Simulation summary

* monoclinic lithium terbium tetraphosphate (space group C2/c, monoclinic): DFT-HSE06 high-frequency relative permittivity 2.55, refraction index 1.60, refractive index anisotropy (Δn) 0.018, below-bandgap Fresnel reflectance 0.053, electronic contribution to the polarizability 18.0 Å³ per formula unit
* Cu5O2(PO4)2 (space group P-1): r2SCAN and HSE06 wavenumber ν̃ of the most intense IR line 1124 cm⁻¹, absolute infrared intensity of the most intense band 2149 km/mol, sum of IR intensities 10046 km/mol, maximum polar LO phonon wavenumber 1197 cm⁻¹
* triclinic GaPSSe3 (space group P1, triclinic): r2SCAN+rVV10 gravimetric heat capacity at constant volume (298 K) 0.364 kJ/(kg K)
* MgRuO4 (space group P2/c): PBEsol+U (remark: without LO-TO splitting) highest phonon wavenumber at q = 0 (without LO–TO splitting) 797 cm⁻¹
* rhombohedral palladium dioxide (space group R-3m, rhombohedral), at 600 kelvin: r2SCAN+rVV10 phonon frequency at which cumulative κ_lat reaches 50% of the total 139 cm⁻¹, phonon frequency at which cumulative κ_lat reaches 90% of the total 251 cm⁻¹
* Mg2HgZnSe4 (space group I-42m), holes: HSE06 with spin–orbit coupling thermopower S with 1e+18 carriers/cm³ at 300 K 535 μV/K, thermopower S with 1e+19 carriers/cm³ at 300 K 340 μV/K, thermopower S with 1e+20 carriers/cm³ at 300 K 162 μV/K, thermopower S with 1e+21 carriers/cm³ at 300 K 56 μV/K
* tetragonal copper palladium fluoride CuPd2F6 (space group P42/mnm, tetragonal): DFT-r2SCAN E_form -1.53 eV/atom
* Ca2MgBiSb (space group Cmc21): r2SCAN+rVV10 and r2SCAN (remark: signs depend on the cell's orientation) piezoelectric modulus d15 -1.2 pC/N, piezoelectric modulus d24 -8.1 pC/N, piezoelectric modulus d31 0.0 pC/N, piezoelectric modulus d32 -16.7 pC/N, piezoelectric modulus d33 30.2 pC/N
* tetragonal barium strontium bismuth sulfide Ba2Sr2Bi2S (space group I4/mmm, tetragonal), positive charge carriers (holes): HSE06 with spin–orbit coupling thermopower S with 1e+18 carriers/cm³ at 300 K 435 μV/K, thermopower S with 1e+19 carriers/cm³ at 300 K 244 μV/K, thermopower S with 1e+20 carriers/cm³ at 300 K 86 μV/K, thermopower S with 1e+21 carriers/cm³ at 300 K 14 μV/K
* orthorhombic ordered Mg0.5Hg0.5Se (space group Pna21, orthorhombic): r2SCAN and r2SCAN+rVV10 low-frequency dielectric constant 12.0
* gamma-MoNi3: DFT-r2SCAN critical temperature for superconductivity with Coulomb parameter μ* = 0.10 0.20 K, critical temperature for superconductivity with Coulomb parameter μ* = 0.16 0.00 K
* monoclinic cesium scandium sulfide CsSc5S8 (space group C2/m, monoclinic), at 300 kelvin: DFT-r2SCAN median mean free path of heat-carrying phonons 10 nm, κ-weighted median phonon speed 2.3 km s⁻¹, median relaxation time of heat-carrying phonons 4.4 ps
* NaFeGe2O6 (space group C2/c), at 300 K: r2SCAN+U median mean free path of heat-carrying phonons 20 nm, κ-weighted median phonon speed 3.2 km s⁻¹, median relaxation time of heat-carrying phonons 5.3 ps
* MnRhTeO6 (space group P-31c): r2SCAN+U √⟨u_c²⟩ of O at 298 K 0.083 Å, rms displacement of O perpendicular to c at 298 K 0.077 Å
* monoclinic Na2O7P2Pd (space group C2/c, monoclinic), conduction electrons: HSE06 with spin–orbit coupling (remark: The electrons are so heavy that they may hop rather than move in bands, which the calculation assumes) thermopower S with 1e+18 carriers/cm³ at 600 K -759 μV/K, thermopower S with 1e+19 carriers/cm³ at 600 K -560 μV/K, thermopower S with 1e+20 carriers/cm³ at 600 K -361 μV/K, thermopower S with 1e+21 carriers/cm³ at 600 K -156 μV/K
* monoclinic zinc selenite (space group P21/c, monoclinic), at 600 kelvin: DFT-r2SCAN median mean free path of heat-carrying phonons 10 nm, κ-weighted median phonon speed 2.1 km s⁻¹, median relaxation time of heat-carrying phonons 4.1 ps
* tetragonal AgCuGeHgS4 (space group I-4, tetragonal): HSE06 with spin–orbit coupling undoped thermopower at 600 K with ∇T along a -610 μV/K, undoped thermopower at 900 K with ∇T along a -391 μV/K, S_c (undoped, 600 K) -528 μV/K, S_c (undoped, 900 K) -340 μV/K
* monoclinic F8SbY (space group P21/m, monoclinic): DFT-HSE06 high-frequency relative permittivity 2.17, refraction index 1.47, refractive index anisotropy (Δn) 0.038, below-bandgap Fresnel reflectance 0.037, electronic contribution to the polarizability 9.05 Å³ per formula unit
* monoclinic cesium chromium vanadium oxide CsCrV2O7 (space group P2/c, monoclinic), at 300 kelvin: r2SCAN+U v_median of heat carriers along the axis of smallest κ 1.5 km s⁻¹, median relaxation time τ of the heat carriers in the most thermally resistive direction 22 ps
* orthorhombic neodymium metaphosphate (space group C2221, orthorhombic): DFT-r2SCAN Nd-projected mean phonon frequency 140 cm⁻¹, P-projected mean phonon frequency 646 cm⁻¹, O-projected mean phonon frequency 522 cm⁻¹
* triclinic terbium osmium iodide Tb6OsI10 (space group P-1, triclinic), at 600 kelvin: r2SCAN+rVV10 phonon thermal conductivity in the a direction inside one 100 nm grain 0.40 W m⁻¹ K⁻¹, intragranular κ_lat along the b axis (grain size 100 nm) 0.33 W m⁻¹ K⁻¹, c-axis lattice thermal conductivity of a single 100 nm grain 0.32 W m⁻¹ K⁻¹
* shandite Rh3S2Tl2: DFT-r2SCAN (1/ρ)(dρ/dT) at 300 K 0.35 % per K, ρ(77 K) 17 μΩ-cm, resistivity of a 8 nm nanowire along the most favorable of the three axes at 300 K 91 μΩ-cm, electronic mean free path λ at T = 300 K weighted by contribution to the current 2.5 nm, Drude scattering time τ at 300 K 6.1 fs, electronic thermal conductivity κ_e at 300 K estimated using the Wiedemann-Franz law 8.1 W m⁻¹ K⁻¹
* SiO2 (space group P6322), electrons: r2SCAN with spin–orbit coupling highest power factor normalised by the relaxation time at 300 K 3.1 ×10¹⁰ W/(m K² s), highest power factor normalised by the relaxation time at 600 K 8.9 ×10¹⁰ W/(m K² s), highest power factor normalised by the relaxation time at 900 K 16 ×10¹⁰ W/(m K² s)
* plumboselite (O5Pb3Se): r2SCAN+rVV10 gravimetric heat capacity at constant volume (298 K) 0.240 kJ/(kg K)
* orthorhombic barium magnesium phosphide Ba2MgP2 (space group Ibam, orthorhombic): HSE06 with spin–orbit coupling equilibrium electron-hole pair density of the undoped crystal at 600 K 1.4e+14 per cm³, equilibrium electron-hole pair density of the undoped crystal at 900 K 2.2e+16 per cm³
* Lu3Au3Sb4 (space group I-43d): DFT-r2SCAN Lu-projected mean phonon frequency 81 cm⁻¹, Au-projected mean phonon frequency 91 cm⁻¹, Sb-projected mean phonon frequency 123 cm⁻¹
* tetragonal silver cadmium gallium oxide AgCd2GaO4 (space group I-42m, tetragonal), conduction electrons: r2SCAN with spin–orbit coupling (remark: The undoped crystal's own electrons and holes change the coefficient by 10 μV/K or more up to 10¹⁹ per cm³ at 300 K, up to 10¹⁹ at 600 K and up to 10²⁰ at 900 K, and the second set's often at heavier doping and lower temperature too. Those values hang on the overlap, and on giving electrons and holes the same relaxation time. r2SCAN can close a real gap. HSE06 gives these bands a gap of 1.07 eV) highest power factor normalised by the relaxation time at 300 K 1.0 ×10¹⁰ W/(m K² s), highest power factor normalised by the relaxation time at 600 K 3.2 ×10¹⁰ W/(m K² s), highest power factor normalised by the relaxation time at 900 K 6.5 ×10¹⁰ W/(m K² s)
* X1-LSO, conduction electrons: HSE06 with spin–orbit coupling thermopower S with 1e+18 carriers/cm³ at 600 K -483 μV/K, thermopower S with 1e+19 carriers/cm³ at 600 K -288 μV/K, thermopower S with 1e+20 carriers/cm³ at 600 K -116 μV/K
* orthorhombic intermetallic Pd2In (space group Pnma, orthorhombic): DFT-r2SCAN maximum phonon energy 25 meV
* hexagonal scandium manganese germanide ScMnGe (space group P-62m, hexagonal): DFT-r2SCAN one-dimensional rms displacement of Sc atoms at 0 K 0.046 Å, one-dimensional rms displacement of Mn atoms at 0 K 0.044 Å, one-dimensional rms displacement of Ge atoms at 0 K 0.040 Å
* tetragonal magnesium manganese vanadium fluoride MgMnVF6 (space group P42nm, tetragonal), at 300 kelvin: r2SCAN+U 50% quantile of the κ_L-weighted phonon frequency distribution for a 100 nm grain size 92 cm⁻¹, 90% quantile of the κ_L-weighted phonon frequency distribution for a 100 nm grain size 211 cm⁻¹
* tetragonal Al2MgN4Si (space group I-42m, tetragonal): DFT-r2SCAN one-dimensional rms displacement of Mg atoms at 0 K 0.047 Å, one-dimensional rms displacement of Al atoms at 0 K 0.042 Å, one-dimensional rms displacement of Si atoms at 0 K 0.038 Å, one-dimensional rms displacement of N atoms at 0 K 0.048 Å